Computed values

formula, space group, method, remark, κ_L anisotropy (max/min) at 300 K from the HSE06 phonon BTE, lowest principal lattice thermal conductivity (LTC) at 300 K from an HSE06 phonon BTE calculation [W/(m·K)], average lattice thermal conductivity at 300 K from the Boltzmann transport equation (HSE06) [W/(m·K)]
La3MoO6, R-3, Boltzmann equation in the hybrid HSE06, without scattering by spins, 1.48, 4.94, 6.52
RbCrVO3F3, P3, Boltzmann equation in the hybrid HSE06, without scattering by spins, 3.30, 1.05, 2.65